{"compound": "B1 Ca1 Ni3 Pd1", "space_group": "P6/mmm", "system": "neutral Pd vacancy (V_Pd), 36-atom cell, from the pure elements", "method": "r2SCAN", "E_form [eV]": 1.61}
{"compound": "Cl4 Fe1 Pd1", "space_group": "I-4", "system": "neutral antisite Fe on the Pd sublattice (Fe_Pd), 24-atom cell, from the pure elements", "method": "SCAN", "remark": "doubtful: it includes the strain energy of another functional's geometry", "E_form [eV]": -0.74}